ωB97M-V//ωB97X-D3(BJ) run on gaseous YH(NEtMe), name: (ethylmethylamido)hydridoyttrium (remark: not checked against measurements) finished: electron affinity (adiabatic) = 0.72 eV
PBE0-D3(BJ)//ωB97X-D3(BJ) run on gaseous HfCl4(NCMe), name: (acetonitrile)tetrachlorohafnium (remark: not checked against measurements; the ion may have a lower form) finished: adiabatic electron affinity EA_ad (anion undergoes rearrangement) = 1.39 eV